Computed values

(101)-oriented alpha-cristobalite SiO2 with 4.9 Q3 Si-OH surface sites per nm², band of the torsion of OH bonded to Si (one mode per cell) at the reacting site after the step Hf-O-H* + SiMe3(NMe2) → Hf-O-SiMe3* + HNMe2 (earlier: HfCl4 binds at O-H and loses Cl as HCl, then H2O replaces the grafted group's Cl with OH, releasing HCl (three times)), simulation cell of 1.6 nm² by rev-vdW-DF2 (remark: such values missed their lab check in r2SCAN+rVV10; another conformer than in r2SCAN+rVV10; the product may have lower forms) -> harmonic wavenumber 784 cm-1
HfO2(-111) (monoclinic, hydroxylated, terminal OH 2.3/nm², bridging OH 2.3/nm²), band of the bend of OH bonded to Hf (one mode per cell) at the reacting site before the step O-H* + InMe3 → O-InMe2* + CH4, simulation cell of 1.3 nm² by PBEsol (remark: such values missed their lab check in r2SCAN+rVV10) -> harmonic wavenumber 685 cm-1
4H-SiC(0001), with one H on each top Si atom, band of the Si-H stretch of SiH bonded to three C (4 modes per cell) at the reacting site after the step Si-H* + Hf(NMe2)4 → Si-Hf(NMe2)3* + HNMe2, 1.0 nm² cell by rev-vdW-DF2 (remark: the product may have lower forms) -> harmonic wavenumber (intensity-weighted mean) 2084 cm-1
cubic indium phosphide in F-43m, Sn_In–Be_In, charge 0, Cs symmetry, local vibrational mode: the highest of 6 by r2SCAN -> harmonic wavenumber 461 cm-1, harmonic wavenumber (64-site cell, one k-point) 475 cm-1
adsorbate-free Ir(111), band of the antisymmetric C-H stretch of CH3 bonded to C (one mode per cell) at the reacting site after the step Pt(MeCp)Me3 → Pt(MeCp)Me2* + Me*, simulation cell of 1.0 nm² by PBEsol (remark: such values missed their lab check in r2SCAN+rVV10; other bonds also changed, which the equation doesn't show; the product may have lower forms) -> harmonic wavenumber 3054 cm-1
cubic gallium arsenide, Si_Ga–Mg_Ga, charge 0, Cs symmetry, local vibrational mode: the 4th highest of 6 by r2SCAN -> harmonic wavenumber 339 cm-1, harmonic wavenumber (²⁶Mg in place of ²⁴Mg at the defect's Mg) 329 cm-1
adsorbate-free Mo(110), band of the symmetric Si-C stretch of CH3 bonded to Mo and Si (one mode per cell) at the reacting site after the step SiMe3(NMe2) → SiMe3* + NMe2*, simulation cell of 1.1 nm² by PBEsol (remark: such values missed their lab check in r2SCAN+rVV10; the product may have lower forms) -> harmonic wavenumber 583 cm-1
Si(100)-(2×1):H with one H bonded to each Si of every dimer, band of the N-C stretch of CH2 bonded to C and N (mixed with the N-C stretch of CH3 bonded to N; the higher in wavenumber of 2 such; 3 modes per cell) at the reacting site after the step Si-H* + Hf(NEtMe)4 → Si-Hf(NEtMe)3* + HNEtMe, simulation cell of 1.2 nm² by PBEsol (remark: the product may have lower forms) -> harmonic wavenumber (intensity-weighted mean) 1163 cm-1
ZnO(0001) (wurtzite, hydroxylated, bridging OH 5.6/nm²), band of the O-H stretch of hydrogen-bonded OH bonded to Hf and Zn (one mode per cell) at the reacting site after the step O-H* + HfCl4 → O-HfCl3* + HCl, simulation cell of 1.1 nm² by r2SCAN+rVV10 (remark: such values missed their lab check in r2SCAN+rVV10; the slab has an unscreened polarization field; the product may have lower forms) -> harmonic wavenumber 1991 cm-1, harmonic wavenumber with D in place of H 1474 cm-1
wurtzite gallium nitride in P63mc, F_i–S_N, charge 0, Cs symmetry, local vibrational mode: the 3rd highest of 7, mostly of atoms other than the defect's F, in a phonon gap by PBEsol at r2SCAN's lattice (remark: its lab check passed, but had no case like this) -> harmonic wavenumber 506 cm-1
germanium (100)-(2×1) surface with one OH group and one hydrogen atom per dimer and the groups lined up on one side of the row, band of the rock of CH3 bonded to N (mixed with the antisymmetric N-C stretch of CH3 bonded to N; the 3rd highest in wavenumber of 3 such; 6 modes per cell) at the reacting site after the step O-H* + Hf(NMe2)4 → O-Hf(NMe2)3* + HNMe2, simulation cell of 1.3 nm² by r2SCAN+rVV10 (remark: the product may have lower forms) -> harmonic wavenumber (intensity-weighted mean) 1081 cm-1, harmonic wavenumber with D in place of H 836 cm-1
adsorbate-free Ru(0001), loss peak (mostly the Si-H stretch of SiH bonded to three Ru) in the infrared difference spectrum (after less before, reacting groups only, field normal to the surface, 20 cm-1 line width) of the step SiH3* → SiH2* + H* (earlier: SiH4 dissociates at its bond to H), simulation cell of 1.0 nm² by r2SCAN+rVV10 (remark: such values missed their lab check in r2SCAN+rVV10; other bonds also changed, which the equation doesn't show; the product may have lower forms) -> harmonic wavenumber 2210 cm-1
NH2/NH-terminated β-Si3N4(0001) (6.0 NH2 nm⁻², 6.0 NH nm⁻²), band of the rock of NH2 bonded to Si (mixed with the antisymmetric Si-N stretch of NH bonded to two Si; 4 modes per cell) at the reacting site before the step N-H* + HfCl4 → N-HfCl3* + HCl, simulation cell of 1.5 nm² by PBEsol (remark: such values missed their lab check in r2SCAN+rVV10; less sure, as it couples to atoms that were held) -> harmonic wavenumber (intensity-weighted mean) 893 cm-1
hydroxyl-covered (0001) face of alpha-Al2O3 with 15.3 bridged OH groups/nm², band of the rock of CH3 bonded to C (mixed with the bend of OH bonded to two Al; 5 modes per cell) at the reacting site after the step Ru(dmbd)(CO)3 → Ru(dmbd)(CO)2* + CO (dmbd = 2,3-dimethylbutadiene), simulation cell of 1.4 nm² by PBEsol (remark: such values missed their lab check in r2SCAN+rVV10; the product may have lower forms) -> harmonic wavenumber (intensity-weighted mean) 976 cm-1
zinc-blende aluminum arsenide in F-43m, O_As–C_As, charge 0, Cs symmetry, local vibrational mode: the 3rd highest of 12 found about its light atoms, mainly a stretch of Al-C by r2SCAN (remark: further local modes may be missing) -> harmonic wavenumber 575 cm-1, harmonic wavenumber (64-site cell, one k-point) 581 cm-1, harmonic wavenumber (¹³C in place of ¹²C at the defect's C) 557 cm-1
amorphous InGaZnO4 with 6.9 OH/nm², band of the antisymmetric deformation of SiH3 bonded to O (the lower in wavenumber of 2 such; one mode per cell) at the reacting site after the step O-H* + SiH3(NiPr2) → O-SiH3* + HNiPr2, simulation cell of 1.2 nm² by r2SCAN+rVV10 (remark: such values missed their lab check in r2SCAN+rVV10; one small patch, and a learned potential made the glass; the product may have lower forms) -> harmonic wavenumber 934 cm-1, harmonic wavenumber with D in place of H 678 cm-1